First-principles data

At the DFT-r2SCAN level, Ni5Cu3Be4ZnAl (P4mm) shows a cell volume per atom of 10.1 Å³ per atom.